Simulation summary

Q: What does r2SCAN + T-matrix give for an O interstitial defect in wurtzite gallium nitride (charge-neutral) (remark: not checked against measurements; rough, as an atom is too loosely held to be harmonic)?
A: The lowest resonant phonon-scattering frequency (sharp or broad, from the scattering phase shifts) is 2.9 THz.

Q: What does PBEsol (partly with r2SCAN force constants) + T-matrix give for S incorporated on the O sublattice in wurtzite beryllium oxide (charge-neutral) (remark: not checked against measurements)?
A: The lowest resonant phonon-scattering frequency (sharp or broad, from the scattering phase shifts) is 8.4 THz.

Task: estimate the HSE06 (partly with r2SCAN force constants) + T-matrix result for C incorporated on the O sublattice in sapphire (aluminum oxide) (defect charge -1, spin magnetic moment 1 μ<sub>B</sub>) (remark: not checked against measurements; the defect's scattering is probably a little low; a charged defect's resonance can depend on the cell's size; leaves out scattering by the defect's spin or reorientation).
Answer: lowest resonant phonon-scattering frequency (sharp or broad, from the scattering phase shifts) 7.7 THz

Task: estimate the r2SCAN + T-matrix result for a Fe interstitial defect in boron nitride (BN) (F-43m, No. 216) (q = +2) (remark: not checked against measurements; the defect's scattering is probably a little low; a charged defect's resonance can depend on the cell's size; rough, as a distortion around the defect is nearly unstable).
Answer: lowest resonant phonon-scattering frequency (sharp or broad, from the scattering phase shifts) 4.6 THz

Q: What does HSE06 (partly with r2SCAN force constants) + T-matrix give for interstitial Si in wurtzite AlN (P63mc) (charge +2) (remark: not checked against measurements; the defect's scattering is probably a little low; a charged defect's resonance can depend on the cell's size; rough, as a distortion around the defect is nearly unstable)?
A: The lowest resonant phonon-scattering frequency (sharp or broad, from the scattering phase shifts) is 2.1 THz.

Task: estimate the r2SCAN + T-matrix result for Fe incorporated on the Zn sublattice in indium gallium zinc oxide (ZnInGaO<sub>4</sub>) (R3m, No. 160) (ordered configuration, +1 charge state, 5 unpaired spins) (remark: not checked against measurements; the defect's scattering is probably a little low; a charged defect's resonance can depend on the cell's size; leaves out scattering by the defect's spin or reorientation; the real, disordered material conducts heat much less well).
Answer: lowest resonant phonon-scattering frequency (sharp or broad, from the scattering phase shifts) 5.4 THz

Task: estimate the HSE06 (partly with r2SCAN force constants) + T-matrix result for substitutional Bi in diamond cubic silicon (Fd-3m, No. 227) (q = +1) (remark: not checked against measurements; from a small supercell, whose images affect the defect strongly).
Answer: lowest resonant phonon-scattering frequency (sharp or broad, from the scattering phase shifts) 2.1 THz

Q: What does r2SCAN + T-matrix give for Si on Ga's site in zinc-blende GaSb (F-43m) (charge +1) (remark: not checked against measurements; the defect's scattering is probably a little low; a charged defect's resonance can depend on the cell's size)?
A: The lowest resonant phonon-scattering frequency (sharp or broad, from the scattering phase shifts) is 2.6 THz.

Task: estimate the PBEsol (partly with r2SCAN force constants) + T-matrix result for Br on O's site in MgO (Fm-3m) (charge +1) (remark: not checked against measurements; the defect's scattering is probably a little low; a charged defect's resonance can depend on the cell's size).
Answer: lowest resonant phonon-scattering frequency (sharp or broad, from the scattering phase shifts) 5.0 THz

Task: estimate the PBEsol (partly with r2SCAN force constants) + T-matrix result for interstitial H in monoclinic ZrO2 (P21/c) (charge +1) (remark: not checked against measurements; the defect's scattering is probably a little low; a charged defect's resonance can depend on the cell's size; the host's anharmonic force constants fit less well than usual).
Answer: lowest resonant phonon-scattering frequency (sharp or broad, from the scattering phase shifts) 9.6 THz

Task: estimate the HSE06 (partly with r2SCAN force constants) + T-matrix result for a F interstitial defect in 3C-silicon carbide (q = +1) (remark: not checked against measurements; the defect's scattering is probably a little low; a charged defect's resonance can depend on the cell's size; from a small supercell, whose images affect the defect strongly; rough, as an atom is too loosely held to be harmonic).
Answer: lowest resonant phonon-scattering frequency (sharp or broad, from the scattering phase shifts) 2.3 THz

Q: What does r2SCAN + T-matrix give for H on Sb's site in AlSb (F-43m) (neutral, H relaxed off the site, like an interstitial beside a vacancy) (remark: not checked against measurements; rough, as an atom is too loosely held to be harmonic)?
A: The lowest resonant phonon-scattering frequency (sharp or broad, from the scattering phase shifts) is 3.2 THz.

Q: What does HSE06 (partly with r2SCAN force constants) + T-matrix give for Al on Hf's site in monoclinic HfO2 (P21/c) (charge +1) (remark: not checked against measurements; the defect's scattering is probably a little low; a charged defect's resonance can depend on the cell's size; the host's anharmonic force constants fit less well than usual; rough, as a distortion around the defect is nearly unstable)?
A: The lowest resonant phonon-scattering frequency (sharp or broad, from the scattering phase shifts) is 2.0 THz.

Task: estimate the r2SCAN + T-matrix result for interstitial B in C (Fd-3m) (neutral, 1 unpaired electron) (remark: not checked against measurements; leaves out scattering by the defect's spin or reorientation).
Answer: lowest resonant phonon-scattering frequency (sharp or broad, from the scattering phase shifts) 11 THz

Task: estimate the r2SCAN + T-matrix result for interstitial P in cubic BAs (F-43m) (charge -1) (remark: not checked against measurements).
Answer: lowest resonant phonon-scattering frequency (sharp or broad, from the scattering phase shifts) 3.8 THz

Q: What does r2SCAN + T-matrix give for W incorporated on the In sublattice in wurtzite indium nitride (q = +3) (remark: not checked against measurements; the defect's scattering is probably a little low; a charged defect's resonance can depend on the cell's size)?
A: The lowest resonant phonon-scattering frequency (sharp or broad, from the scattering phase shifts) is 4.9 THz.